LiYSi [P-62m] was studied in r²SCAN, where its average volume per atom equals 20.2 Å³/atom.
TaPd5Au2 intermetallic [I4/mmm] was studied in r²SCAN, where its average volume per atom equals 15.7 Å³/atom.